Compound; Case; Method; Remark; Result
amorphous InGaZnO4 with a low mass density of 5.24 g cm⁻³; "Ga atom (bonded to 4 O; 3.17 Å from the defect) at an O vacancy holding one H (charge +1; as H on metal; the missing O was bonded to 2 In and 1 Zn; nearest metals In at 2.0 Å, In at 2.1 Å, Zn at 2.2 Å, Zn at 3.1 Å and Ga at 3.2 Å)"; r2SCAN; "such values missed their lab check; a learned potential made the glass"; "quadrupole coupling C_Q of ⁷¹Ga 22.2 MHz; field-gradient asymmetry η 0.75"
BHF⁻ + F dissociation channel of electron attachment to an isolated BHF2 molecule; -; ωB97M-V//ωB97X-D3(BJ); not checked against measurements; thermochemical threshold energy at 0 K 7.06 eV
amorphous In-Zn oxide (In:Zn = 1:5); "O atom (bonded to 1 In and 3 Zn; 3.27 Å from the defect) at an O vacancy (charge 0; the missing O was bonded to 4 Zn; nearest metals Zn at 1.4 Å, Zn at 1.7 Å, Zn at 2.1 Å, Zn at 2.5 Å and Zn at 3.6 Å)"; LAK on r2SCAN geometries; "such values missed their lab check; a learned potential made the glass"; quadrupole coupling C_Q of ¹⁷O -1.89 MHz
amorphous oxide with a metal composition of In:Ga:Zn = 1:1:4; O atom (neighbours Zn at 1.96 Å (which has 4 O), In at 2.07 Å (5 O), In at 2.08 Å (5 O)), quenched structure 4, no defects; LAK ΔSCF on r2SCAN geometries; "not checked against measurements; a learned potential made the glass"; core-level O 1s binding-energy shift (relative to its element's mean in the defect-free film) -0.27 eV
amorphous oxide with a metal composition of In:Ga:Zn = 5:1:3; "In atom (with a share of the trapped electrons; neighbours O at 2.10, 2.17, 2.18, 2.41 and 2.41 Å; nearest metal In at 3.04 Å; 2.58 Å from the defect) at an O vacancy holding one H (charge -1; as H on metal; the missing O was bonded to 3 In and 1 Zn; nearest metals In at 1.7 Å, Zn at 2.1 Å, In at 2.5 Å, In at 2.6 Å and In at 3.4 Å)"; r2SCAN; "a learned potential made the glass; it may ionize in a larger cell; metals trap two of the electrons, and in HSE06 such forms are almost never as stable as charge +1"; gain of s electrons in the atom's sphere (relative to the same atom without the defect) 0.06
gaseous Os(OH)⁺; cation of: hydroxoosmium; ωB97M-V//ωB97X-D3(BJ); -; ground-state spin multiplicity 5
gas-phase dissociative electron attachment e⁻ + Ga(CH2tBu)Cl2 → GaCl2⁻ + CH2tBu; -; PBE0-D3(BJ)//ωB97X-D3(BJ); not checked against measurements; thermochemical threshold energy at 0 K 0.06 eV
the Si adatom on Y-terminated CrB-type YSi(010); ideal cut, lowest-energy termination; r2SCAN; "not checked against measurements; this ideal face wouldn't be stable in equilibrium"; "Vineyard attempt frequency (along [001]) 9.2 THz; magnitude of the saddle's imaginary frequency (along [001]) 2.5 THz"